Calculated properties

- InGaZnO4 (P2/m), Si on Ga's site next to a vacancy of Ga, with its cations ordered, in its lowest form at each charge: DD-r2SCAN (remark: not checked against measurements) trace of the relaxation volume tensor for q = -2, EF at the VBM 1.3 Å^3, Ω_rel for q = -2 with EF at the conduction-band minimum -6.1 Å^3, linear strain dependence of the formation energy under in-plane biaxial tension on (001), defect charge -2, Fermi level pinned at the valence band edge -120 meV/%, rate of change of formation energy with axial tensile strain, stress applied along [100] only, charge -2, electron chemical potential at the valence band maximum 14 meV/%